Simulation summary

Crystal; Symmetry; Functional; Mean atomic volume [Å³ per atom]
NbCoSi; P4/nmm, No. 129; HSE06; 13.2